Calculated properties

Q: What does r2SCAN meta-GGA give for Zn2Al7 (P-31m)?
A: The resistivity from phonons at 300 K (along c) is 3.562 μΩ cm and the electrons' mean free path at 300 K is 17.55 nm.

Task: estimate the r2SCAN meta-GGA result for Zn5AuCu2 (I4/mmm) (at the lattice parameters of Pd5AuCu2).
Answer: resistivity from phonons at 300 K (along c) 6.842 μΩ cm

Task: estimate the r2SCAN meta-GGA result for Ti2W3C2N3 (P-6m2) (remark: doubtful).
Answer: resistivity from phonons at 300 K (along c) 491.0 μΩ cm

Q: What does r2SCAN meta-GGA give for HfTa2Zr3N6 (P-6m2) (at the lattice parameters of HfTa2Nb3N6) (remark: doubtful)?
A: The resistivity from phonons at 300 K (along c) is 23.38 μΩ cm.

Q: What does DFT (PBEsol) give for Ca2PdAuP2 (P-6m2) (remark: doubtful)?
A: The resistivity from phonons at 300 K (along c) is 1355 μΩ cm.

Q: What does r2SCAN meta-GGA give for NbW4MoC6 (P-6m2) (remark: doubtful)?
A: The resistivity from phonons at 300 K (along c) is 147.6 μΩ cm.

Task: estimate the DFT (PBEsol) result for TaW2NbP4 (P-6m2) (remark: doubtful).
Answer: resistivity from phonons at 300 K (along c) 11.58 μΩ cm

Q: What does DFT (PBEsol) give for ScTiB4 (P6/mmm) (superlattice period 1 + 1) (remark: doubtful: two programs disagree under PBEsol)?
A: The resistivity from phonons at 300 K (along c) is 7.420 μΩ cm.

Task: estimate the r2SCAN meta-GGA result for HfTa2V3N6 (P-6m2) (remark: doubtful).
Answer: resistivity from phonons at 300 K (along c) 85.07 μΩ cm

Q: What does DFT (PBEsol) give for YZrB4 (P6/mmm) (superlattice period 1 + 1) (remark: doubtful: two programs disagree under PBEsol)?
A: The resistivity from phonons at 300 K (along c) is 10.72 μΩ cm.

Q: What does r2SCAN meta-GGA give for Sc4SnN2Se (P-6m2) (remark: doubtful)?
A: The resistivity from phonons at 300 K (along c) is 438.0 μΩ cm.

Q: What does DFT (PBEsol) give for NbCu2 (P6/mmm) (at the lattice parameters of NbAu2)?
A: The resistivity from phonons at 300 K (along c) is 17.32 μΩ cm, the electron-phonon coupling constant λ is 0.332 and the electrons' mean free path at 300 K is 5.369 nm.